A15 AuTi3
functional: DFT-r2SCAN
excess of the states just below the Fermi level over those just above: 18 %
density of states on the side that has fewer: 0.72 per eV per atom

D023 TlPd3
functional: DFT-r2SCAN
excess of the states just below the Fermi level over those just above: 72 %
density of states on the side that has fewer: 0.13 per eV per atom

Sc2PbO2 [I4/mmm, No. 139]
functional: DFT-r2SCAN
excess of the states just below the Fermi level over those just above: 12 %
density of states on the side that has fewer: 0.17 per eV per atom

W6Mg3ScSi8 [P1, No. 1]
functional: DFT-r2SCAN
excess of the states just below the Fermi level over those just above: -41 %
density of states on the side that has fewer: 0.20 per eV per atom

W6TiSc3Si8 [P21, No. 4]
functional: DFT-PBEsol
excess of the states just below the Fermi level over those just above: -10 %
density of states on the side that has fewer: 0.41 per eV per atom

Ti3Si [P42/n]
functional: DFT-r2SCAN
excess of the states just below the Fermi level over those just above: -5 %
density of states on the side that has fewer: 0.77 per eV per atom

Ru2ScGe2 [I4/mmm, No. 139]
functional: DFT-r2SCAN
excess of the states just below the Fermi level over those just above: 19 %
density of states on the side that has fewer: 0.42 per eV per atom

W6YCa3Si8 [P1, No. 1]
functional: DFT-r2SCAN
excess of the states just below the Fermi level over those just above: -32 %
density of states on the side that has fewer: 0.22 per eV per atom